compound, system, functional, remark, bond dissociation energy (BDE) at 0 K [eV]
the gas-phase dissociation CuF(NH2) → CuF + NH2, -, CCSD(T)//ωB97X-D3(BJ), not checked against measurements, 2.56
gas-phase dissociation InCl3(NHMe2) → InCl2(NHMe2) + Cl, -, r2SCAN-D4//ωB97X-D3(BJ), not checked against measurements, 3.99
gas-phase NCO fragmenting into CO and atomic nitrogen, parent molecule: the neutral radical of the isocyanato ligand, CCSD(T)//ωB97X-D3(BJ), not checked against measurements, 2.24
gas-phase dissociation AuMe(PMe3) → Au(PMe3) + CH3, -, PBE0-D3(BJ)//ωB97X-D3(BJ), not checked against measurements, 3.19
gas-phase SiCl2BrI fragmenting into SiClBrI and atomic chlorine, -, PBE0-D3(BJ)//ωB97X-D3(BJ), not checked against measurements, 4.36
gas-phase dissociation SiMe(OH)2 → SiMe(OH) + OH, -, CCSD(T)//ωB97X-D3(BJ), not checked against measurements, 3.90
gas-phase dissociation W(CO)5(NCMe) → W(CO)4(NCMe) + CO, NCMe: acetonitrile, r2SCAN-D4//ωB97X-D3(BJ), not checked against measurements, 1.95
gas-phase dissociation ZrCl3(Me-amd) → ZrCl3 + Me-amd, "Me-amd: N,N'-dimethylacetamidinato", PBE0-D3(BJ)//ωB97X-D3(BJ), not checked against measurements, 4.63